Simulation summary

When monoclinic ordered In₀.₂Ga₀.₆Al₀.₂N [Cm] (+1% uniaxial strain parallel to [100]) is calculated with DFT-PBE, the electron effective mass is 0.14 m_e.
When trigonal Hf₂Ta₂TiSe₁₀ [P3m1] ((0001) biaxial strain, ε = +1%) is calculated with PBE+D3(BJ), the volume is 22 Å³/atom.
When cubic NbMoCo₄ [F-43m] (-3.6% (001) biaxial strain, out-of-plane dimension fixed) is calculated with DFT-PBEsol, the mean distance to the nearest neighbour is 2.371 Å, the shortest distance from Nb to its first shell of neighbours is 2.641 Å and the longest distance from Nb to its first shell of neighbours is 2.782 Å.
When orthorhombic Mn₅FeSi₂ [Amm2] is calculated with SevenNet-0 (machine-learned potential) (remark: doubtful: it relaxed to a cell whose proportions differ from the given one's by over 8%), the bulk modulus is 193 GPa.
When orthorhombic HfSnO₄ [Cmmm] (+1.6% (100) biaxial strain, out-of-plane dimension fixed) is calculated with PET-OMat-S (machine-learned potential), the energy relative to the unstrained cell is 10.21 meV/atom and the mean in-plane stress, positive in tension is 7.720 GPa.
When Nb2S5 [C2/m] is calculated with DFT-PBE (remark: without LO-TO splitting), the highest zone-center phonon is 467 cm-1.
We ran r²SCAN0 on cubic Lu₃Sb₅O₁₂ [I-43m] (at the lattice parameters of Eu₃Sb₅O₁₂) and found that its computed smallest direct gap is 5.319 eV.
When monoclinic ordered Sn₀.₅Ge₀.₅N [P2₁/c] is calculated with DFT-PBE, the volume is 17 Å³/atom.
We ran DFT (LDA) on tetragonal Sr₃HfSn₂O₉ [P4/mmm] (remark: doubtful: it includes the strain energy of another functional's geometry) and found that its formation energy is -3.0 eV/atom.
When monoclinic ordered SrHf₀.₅Zr₀.₅N₂ [C2/m] (+3% uniaxial strain parallel to [100]) is calculated with PET-OMat-S (machine-learned potential), the energy relative to the unstrained cell is 11.41 meV/atom and the uniaxial stress, positive in tension is 8.365 GPa.
When tetragonal NbNiSi₂ [I-4m2] is calculated with DFT-PBEsol, the volume is 13 Å³/atom.
When trigonal PbZrNSb [P3m1] is calculated with DFT-PBE, the formation energy is -0.5 eV/atom.
When tetragonal KLaTi₂O₆ [I-42m] is calculated with MACE-MPA-0+D3(BJ) (machine-learned potential), the volume is 12 Å³/atom.
We ran MS2 on tetragonal CdSnO₂ [P4mm] and found that its computed band gap is 0.6 eV.
We ran DFT-PBEsol on trigonal YInGa₂O₆ [P-3m1] and found that its volume is 12 Å³/atom.
When rhombohedral LiOH [R3m] is calculated with MACE-MPA-0+D3(BJ) (machine-learned potential), the shear modulus (Hill average) is 31.86 GPa, the Young's modulus (Hill average) is 81.63 GPa and the energy relative to the Cmcm structure is -10.60 meV/atom.
When trigonal Li₂MnF₆ [P-3m1] ((0001) biaxial strain, ε = -1%) is calculated with DFT-PBEsol (remark: doubtful), the hole mass (harmonic mean over directions) is 5.550 m_e.
When monoclinic ordered Sn₀.₅Si₀.₅O₂ [P2₁/c] ((001) biaxial strain, ε = +2.4%) is calculated with HSE06@PBE, the computed band gap is 3.8 eV.
We ran DFT-PBEsol on trigonal InGaAlP₃ [P3m1] (remark: doubtful) and found that its static dielectric constant is 12.
When monoclinic BiNbBr₈ [C2/m] ((001) biaxial strain, ε = -1.5%) is calculated with HSE06@PBE, the computed smallest direct gap is 1.502 eV.
We ran DFT-r2SCAN on monoclinic TaNb₂AsO₁₀ [Pm] (under an applied pressure of 12 GPa) and found that its lattice constant a is 3.804 Å, its lattice constant b is 3.685 Å, its lattice constant c is 12.50 Å, its density is 5.702 g/cm³, its mean distance to the nearest neighbour is 1.819 Å and its shortest distance from Ta to its first shell of neighbours is 1.870 Å.
We ran MACE-MPA-0+D3(BJ) (machine-learned potential) on trigonal LaScO₃ [P-3m1] (remark: doubtful: the cell is unstable against strain in DFT) and found that its elastic constant C11 is 142.0 GPa, its elastic constant C12 is 183.2 GPa, its elastic constant C13 is 93.78 GPa, its elastic constant C33 is 180.6 GPa and its elastic constant C44 is 66.47 GPa.
When rhombohedral NaHNb₂O₆ [R3] is calculated with DFT-PBEsol, the density is 4.293 g/cm³, the mean distance to the nearest neighbour is 1.772 Å, the lattice constant a is 5.338 Å, the lattice constant c is 14.38 Å and the mean distance from the H site to its 6 nearest neighbours is 2.093 Å.
We ran DFT-PBEsol on trigonal CaCdSnH₂ [P3m1] and found that its elastic constant C44 is 24.72 GPa.